First-principles data

* C1 N3 Ta1 V3 (P4mm, #99): HSE06 mean atomic volume 9.2 Å³ per atom
* Hg4 S1 Se2 Te1 (P3m1, #156): PBEsol mean atomic volume 29.3 Å³ per atom
* Br1 Cl1 H2 Na4 O2 (Pm, #6), -2% axial strain in the [010] direction: HSE06 mean atomic volume 16.2 Å³ per atom
* AuAl (Pnma): vdW-DF mean atomic volume 18.8 Å³ per atom
* Rb2CaPbO4 (P2/m): r2SCAN mean atomic volume 16.9 Å³ per atom
* Mo1 Si1 V1 (Ima2, #46): PET-MAD-S 1.6 (machine-learned potential) mean atomic volume 13.7 Å³ per atom
* Ag5 Hf1 (P4/mmm, #123), biaxially strained by +1% in the (001) plane: r2SCAN mean atomic volume 18.1 Å³ per atom
* Ag1 Cu4 Rh1 (P4/mmm, #123): BEEF-vdW mean atomic volume 13.7 Å³ per atom